First-principles data

With ωB97M-V//ωB97X-D3(BJ), we obtain for the gas-phase dissociative ionization e⁻ + InCl3(py) → InCl3⁺ + pyridine + 2 e⁻ (py: pyridine) (remark: not checked against measurements) a thermochemical reaction threshold ΔE(0 K) of 12.43 eV.
Calculations on the gas-phase dissociative ionization e⁻ + BMeBr2 → BMeBr⁺ + Br + 2 e⁻ with B2GP-PLYP-D3(BJ)//ωB97X-D3(BJ) (remark: not checked against measurements) yield a thermochemical reaction threshold ΔE(0 K) of 10.92 eV.
Calculations on the gas-phase dissociative ionization e⁻ + AsH2Et → AsH2⁺ + C2H5 + 2 e⁻ with CCSD(T)//ωB97X-D3(BJ) (remark: not checked against measurements) yield a thermochemical reaction threshold ΔE(0 K) of 11.89 eV.
With ωB97M-V//ωB97X-D3(BJ), we obtain for the gas-phase DEA pathway of Ta(NH2)5 with Ta(NH2)4⁻ as the ionic fragment and NH2 as the neutral fragment (remark: not checked against measurements) a thermochemical reaction threshold ΔE(0 K) of 3.79 eV.
Calculations on the gas-phase ion-pair formation e⁻ + GeH2Et → GeHEt⁺ + H⁻ + e⁻ with ωB97M-V//ωB97X-D3(BJ) (remark: not checked against measurements) yield a thermochemical reaction threshold ΔE(0 K) of 9.71 eV.
With CCSD(T)//ωB97X-D3(BJ), we obtain for dissociative electron ionisation of an isolated GeF2Cl2 molecule into GeF2Cl⁺, atomic chlorine and 2 outgoing electrons (remark: not checked against measurements) a thermochemical reaction threshold ΔE(0 K) of 13.34 eV.
Calculations on the gas-phase ion-pair formation e⁻ + SnCl3(NHtBu) → SnCl3⁻ + NHtBu⁺ (rearranged) + e⁻ with B2GP-PLYP-D3(BJ)//ωB97X-D3(BJ) (remark: not checked against measurements) yield a thermochemical reaction threshold ΔE(0 K) of 3.71 eV.
Calculations on dissociative electron attachment to gas-phase InCl2 yielding Cl⁻ and InCl with CCSD(T)//ωB97X-D3(BJ) (remark: not checked against measurements) yield a thermochemical reaction threshold ΔE(0 K) of -1.76 eV.
With B2GP-PLYP-D3(BJ)//ωB97X-D3(BJ), we obtain for the gas-phase dissociative ionization e⁻ + Rh(EtCp)(cod) → Rh(cod) + EtCp⁺ + 2 e⁻ (cod: 1,5-cyclooctadiene) (remark: not checked against measurements; a ground state's spin is unsure) a thermochemical reaction threshold ΔE(0 K) of 12.16 eV.
Calculations on dissociative electron capture by gaseous CHF2CHF2 to give CHF2⁻ and CHF2 (parent molecule: 1,1,2,2-tetrafluoroethane) with ωB97M-V//ωB97X-D3(BJ) (remark: not checked against measurements) yield a thermochemical reaction threshold ΔE(0 K) of 3.27 eV.
Calculations on the gas-phase dissociative electron attachment e⁻ + SiMe3(OPh) → SiMe3 + OPh⁻ with r2SCAN-D4//ωB97X-D3(BJ) (remark: not checked against measurements) yield a thermochemical reaction threshold ΔE(0 K) of 1.87 eV.
With r2SCAN-D4//ωB97X-D3(BJ), we obtain for the gas-phase ion-pair formation e⁻ + C2F5COF → CF2CF2CFO⁺ (rearranged) + F⁻ + e⁻ (parent molecule: pentafluoropropionyl fluoride) (remark: not checked against measurements) a thermochemical reaction threshold ΔE(0 K) of 10.75 eV.
With PBE0-D3(BJ)//ωB97X-D3(BJ), we obtain for the gas-phase dissociative electron attachment e⁻ + Hf(EtCp)(NMe2)2 → Hf(EtCp)(NMe2) + NMe2⁻ (remark: not checked against measurements) a thermochemical reaction threshold ΔE(0 K) of 3.53 eV.
Calculations on the EI fragmentation GeCl(NH2)2 + e⁻ → [NH2]⁺ + GeCl(NH2) + 2e⁻ (gas phase) with r2SCAN-D4//ωB97X-D3(BJ) (remark: not checked against measurements) yield a thermochemical reaction threshold ΔE(0 K) of 12.54 eV.
With B2GP-PLYP-D3(BJ)//ωB97X-D3(BJ), we obtain for dissociative electron attachment to gas-phase CH2I2 yielding CH2I⁻ + I (remark: not checked against measurements) a thermochemical reaction threshold ΔE(0 K) of 1.11 eV.
With B2GP-PLYP-D3(BJ)//ωB97X-D3(BJ), we obtain for the gas-phase dissociative electron attachment e⁻ + GaCl2(NHtBu) → GaCl2⁻ + NHtBu (remark: not checked against measurements) a thermochemical reaction threshold ΔE(0 K) of 0.51 eV.